crystal  case  method  result
Al$_2$O$_3$ (aluminum oxide)  Al knock-on, corundum-type, 6-fold O coordination, 190-atom cell, T = 0 K, launched along [0.22 -0.47 0.25 1] at 41° to the vector to a bonded neighbor, aimed to pass 0.7 Å from the Al atom 2.6 Å ahead  r2SCAN molecular dynamics  farthest excursion of the struck atom (after a recoil of 4.8 eV) 0.62 Å; farthest excursion of the struck atom (after a recoil of 8.29 eV) 0.79 Å; farthest excursion of the struck atom (after a recoil of 14.3 eV) 1.01 Å; farthest excursion of the struck atom (after a recoil of 17.2 eV) 1.10 Å; farthest excursion of the struck atom (after a recoil of 20.6 eV) 1.20 Å; farthest excursion of the struck atom (after a recoil of 24.8 eV) 1.31 Å
WSe$_2$ (tungsten diselenide)  Se knock-on, 2H polytype, coordinated by 3 W, 150-atom supercell, T = 0 K, r2SCAN+rVV10 lattice parameters, recoil direction about 3° from [10-10] and 65° from the direction to a bonded neighbor, impact parameter 1.5 Å with the W atom 3.9 Å ahead  r2SCAN molecular dynamics  farthest excursion of the struck atom (after a recoil of 24.8 eV) 3.90 Å; farthest excursion of the struck atom (after a recoil of 29.7 eV) 4.78 Å; farthest excursion of the struck atom (after a recoil of 35.7 eV) 5.33 Å; farthest excursion of the struck atom (after a recoil of 42.8 eV) 5.86 Å; farthest excursion of the struck atom (after a recoil of 46.9 eV) 7.03 Å; farthest excursion of the struck atom (after a recoil of 51.4 eV) 7.00 Å